Computed values

| compound | symmetry | expt. | theory | result |
|---|---|---|---|---|
| monoclinic Y₂HoSmN₄ | P2/m | - | r2SCAN meta-GGA | enthalpy of formation -1.91 eV atom⁻¹ |
| tetragonal dicopper selenide | P42₁2 | Cu2Se (α, Fm-3m): band gap = 1.25 eV | HSE06 hybrid DFT | calculated minimum direct energy gap 0.38 eV; calculated SOC-corrected band gap 0.14 eV; calculated minimum direct band gap with spin-orbit coupling 0.34 eV |
| SrCa2RhO6 | P21/c | - | r2SCAN meta-GGA | average electron effective mass 6.00 m_0 |
| tetragonal ZnRh₃V₂ | P4/mmm | - | r2SCAN meta-GGA | imaginary part of the interband dielectric function at 0.5 eV 67; imaginary part of the interband dielectric function at 0.75 eV 52; imaginary part of the interband dielectric function at 1 eV 50; imaginary part of the interband dielectric function at 1.25 eV 43; imaginary part of the interband dielectric function at 1.5 eV 43; imaginary part of the interband dielectric function at 2 eV 31 |
| Cu3Co4ZrO12 | Immm | - | r²SCAN+U | ω_p 0.26 eV; square root of the mean-square Fermi velocity 0.75 ×10⁵ m/s; electrical resistivity times electron MFP 576 ×10⁻¹⁶ Ω m²; lowest plasma frequency ω_p 0.24 eV; plasma frequency along the direction where it is highest 0.30 eV; ρ × λ (best axis) 443 ×10⁻¹⁶ Ω m² |
| orthorhombic AlSc₂Si₂ | Immm | - | r2SCAN meta-GGA | bulk modulus B_0 106 GPa |
| orthorhombic Zn₅Au₆Mg | Immm | - | r2SCAN meta-GGA | λ at the reflectance dip 520 nm; reflectivity at the dip 69 % |
| tetragonal GaNb₅Si₂ | I4/mcm | - | r2SCAN meta-GGA | mean Bader charge on niobium atoms 0.71 e; mean Bader charge on gallium atoms -0.92 e; mean Bader charge on silicon atoms -1.31 e |
| monoclinic C₁₄H₁₈Br₄GeN₂ | C2/m | - | r²SCAN+rVV10 | mean Bader charge on nitrogen atoms -1.39 e; mean Bader charge on hydrogen atoms 0.06 e; mean Bader charge on germanium atoms 1.72 e; mean Bader charge on carbon atoms 0.14 e; mean Bader charge on bromine atoms -0.51 e |
| tetragonal AgCo₂La₅ | I4/mcm | - | r2SCAN meta-GGA | maximum sphere-projected spin moment 1.07 μB; total energy of the lowest non-AM ordering minus that of the lowest AM ordering -42 meV per magnetic atom |
| tetragonal PtNi₈Si₄B₂ | I4̄2m | - | r2SCAN meta-GGA | per-atom electron population of the occupied B(2p) states 2.7; boron 2p band centre (filled states only, Fermi level at zero) -5.60 eV |
| Y4GaSb | C2/c | - | r2SCAN meta-GGA | μ_0M 0.17 T; degree of spin polarisation at the Fermi energy 22 % |
| rhombohedral Sr₆BiFeB₆O₁₈ | R3̄ | - | r²SCAN+U | opposite-spin valence band edge below the VBM 0.04 eV; absolute difference between majority- and minority-spin CBM energies 2.45 eV |
| tetragonal GaFe₂Zr₂ | P4/mbm | - | r2SCAN meta-GGA | average iron spin moment with its induced spin polarisation included 1.64 μB |
| monoclinic disodium selenite | P2₁/c | - | r2SCAN meta-GGA | mean Bader basin volume V_Bader of Na 8.5 Å^3; mean Bader basin volume V_Bader of Se 15.2 Å^3; mean Bader basin volume V_Bader of O 16.7 Å^3 |
| tetragonal Zn₄AgPd₃Sr₂ | P4̄m2 | - | r2SCAN meta-GGA | ρλ along the worst axis 27.2 ×10⁻¹⁶ Ω m² |